Computed values

| Crystal | Symmetry | Case | Theory | Remark | Result |
|---|---|---|---|---|---|
| beta-Ga2O3 | C2/m | Li on Ga's site next to Si on Ga's site, charge +1, at a 4-fold site of Ga, C1 symmetry, local vibrational mode: the 3rd highest of 3, mainly a stretch of O-Si | r²SCAN | its lab check passed, but had no case like this; may lie within the host's longitudinal optical band | Δω_harm (²⁸Si→³⁰Si at defect Si) -6.5 cm-1 |
| gas-phase ion-pair formation e⁻ + PtHMe(cod) → PtHMe⁻ + cod⁺ + e⁻ | - | cod: 1,5-cyclooctadiene | B2GP-PLYP-D3(BJ)//ωB97X-D3(BJ) | not checked against measurements | thermochemical reaction threshold ΔE(0 K) 10.49 eV |